At the r2SCAN ΔSCF level, a Zn atom (neighbours O at 1.92, 1.95, 1.96 and 2.07 Å; nearest metal Zn at 2.64 Å) in amorphous In-Zn mixed oxide with a molar In-to-Zn ratio of 1:2 (defect-free, melt-quenched sample 5) (remark: not checked against measurements; a learned potential made the glass) shows a core-level Zn 2p binding-energy shift (relative to its element's mean in the defect-free film) of 0.01 eV.